Simulation summary

crystal & space group & system & functional & DOS within ~0.4 eV of E$_{F}$ [states/eV per atom] \\
\hline
tetragonal BiLa$_{4}$Sb & #107 & substitutional Sn on the Sb site (SnSb), 1 in 5 & GGA-PBE & 1.230 \\
ω-WB$_{2}$ & - & substitutional Cl on the B site (ClB) (site 1 of 3), 1 in 32 & r²SCAN & 0.285 \\